Calculated properties

PBEsol run on 3C-SiC in F-43m, +3% uniaxial strain along [111] finished: polycrystalline longitudinal sound velocity = 11.87 km s⁻¹, transverse sound velocity v_t of the polycrystalline aggregate = 7.604 km s⁻¹, θ_D from elastic constants = 1133 K [observed: unstrained SiC (3C, F-43m): Debye temperature 1200 K; unstrained SiC (cubic, F-43m): longitudinal speed of sound 11.2 km/s; unstrained SiC (phase not stated): transverse speed of sound 7.6 km/s (macroscopically isotropic)]
PBEsol run on rhombohedral Sc2TiB6 in R-3m, #166 finished: polycrystalline longitudinal sound velocity = 11.39 km s⁻¹, transverse sound velocity v_t of the polycrystalline aggregate = 7.494 km s⁻¹, θ_D from elastic constants = 1160 K